DFT results

With r²SCAN with half a core hole, we obtain for an O atom (neighbours Ga at 1.85 Å (which has 4 O), Ga at 1.87 Å (4 O), Zn at 2.02 Å (4 O)) in low-density amorphous structure of InGaZnO4 at 5.53 grams per cubic centimetre (quenched structure 2, no defects, broadening of 1 eV, energy axis shifted so the ZnO peak matches experiment) (remark: not checked against measurements; a learned potential made the glass) a peak cross-section of the O K-edge absorption (1st of 3 peaks) of 1.29 Mb, a peak cross-section of the O K-edge absorption (2nd of 3 peaks) of 0.87 Mb and a peak cross-section of the O K-edge absorption (3rd of 3 peaks) of 0.51 Mb.